{"formula": "B2 ruthenium aluminide", "case": "+1% biaxial strain in the (001) plane", "xc": "revPBE", "density of states within about 0.2 eV of the Fermi level [states/eV per atom]": 0.800, "mean Fermi velocity [10⁵ m/s]": 5.497}
{"formula": "Ti₂SiGe", "sg": "C2/m, #12", "case": "+5.4% shear strain between [001] and [010]", "xc": "r²SCAN", "density of states within about 0.2 eV of the Fermi level [states/eV per atom]": 0.527, "energy relative to the unstrained cell [meV/atom]": 7.679, "shear stress [GPa]": 3.023}
{"formula": "La₂Cl₃I₃", "sg": "Amm2, #38", "case": "+1.5% uniaxial strain along [100]", "xc": "PBE+D3(BJ)", "static dielectric constant": 12}
{"formula": "SnZn₃O₄", "sg": "P3m1, #156", "xc": "GGA-PBE", "density [g/cm³]": 5.651, "mean distance to the nearest neighbour [Å]": 2.039, "lattice constant a [Å]": 3.336, "lattice constant c [Å]": 11.55, "mean distance from the Sn site to its 4 nearest neighbours [Å]": 2.352}